Within r2SCAN+D4, cubic rubidium tetrahydroborate (space group F-43m, no. 216) is found to have a theoretical least direct gap of 6.58 eV.

tetraiodosilane (space group Pa-3, no. 205) was studied in hybrid DFT (HSE06), where its theoretical least direct gap equals 4.01 eV.

cobalt fluoride (space group P4<sub>2</sub>/mnm, no. 136) was studied in HSEsol, where its theoretical least direct gap equals 4.76 eV.

Within LC-ωPBE, double perovskite lanthanum magnesium titanate (r²SCAN-relaxed geometry) is found to have a theoretical least direct gap of 10.37 eV.